{"formula": "gaseous Ga(OMe)3", "case": "name: trimethoxogallium", "xc": "G0W0@ωB97X-D3(BJ)//ωB97X-D3(BJ)", "remark": "not checked against measurements", "ionisation energy of occupied level 2, counted from the highest, degenerate levels grouped [eV]": 11.0, "ionisation energy of occupied level 3, counted from the highest, degenerate levels grouped [eV]": 11.3, "ionisation energy of occupied level 4, counted from the highest, degenerate levels grouped [eV]": 12.0, "ionisation energy of occupied level 5, counted from the highest, degenerate levels grouped [eV]": 14.7, "ionisation energy of occupied level 6, counted from the highest, degenerate levels grouped [eV]": 14.8, "ionisation energy of occupied level 7, counted from the highest, degenerate levels grouped [eV]": 15.4}
{"formula": "gaseous InF3(CO)", "case": "name: carbonyltrifluoroindium", "xc": "G0W0@ωB97X-D3(BJ)//ωB97X-D3(BJ)", "remark": "not checked against measurements", "ionisation energy of occupied level 2, counted from the highest, degenerate levels grouped [eV]": 14.1, "ionisation energy of occupied level 3, counted from the highest, degenerate levels grouped [eV]": 14.8, "ionisation energy of occupied level 4, counted from the highest, degenerate levels grouped [eV]": 15.7, "ionisation energy of occupied level 5, counted from the highest, degenerate levels grouped [eV]": 17.7, "ionisation energy of occupied level 6, counted from the highest, degenerate levels grouped [eV]": 18.9, "ionisation energy of occupied level 7, counted from the highest, degenerate levels grouped [eV]": 21.7}